DFT results

Compound & Space group & Functional & Result \\
\hline
Sr4TeSI2 & P2/m & r2SCAN+SOC & formation energy -1.81 eV per atom \\
Rb3NbSe3Te & R3m & MACE-MPA-0 (machine-learned potential) & volume 38.7 Å³ per atom \\